A slab model of the (100) surface of FeGe₂ (about 9 Å thick) was studied in DFT-HSE06 (remark: doubtful), where its work function equals 4.82 eV.